{"compound": "magnesiochromite (MgCr2O4)", "system": "temperature: 600", "method": "Boltzmann equation in r2SCAN+U", "remark": "without scattering by spins", "average lattice thermal conductivity at 600 K (r2SCAN+U) [W m-1 K-1]": 24.1, "minimum over directions of the lattice thermal conductivity κl at 600 K from Boltzmann transport using r2SCAN with a Hubbard U correction [W m-1 K-1]": 24.06, "ratio of κph along the most conductive direction to that along the least conductive (600 K, Boltzmann equation, r²SCAN+U)": 1.00}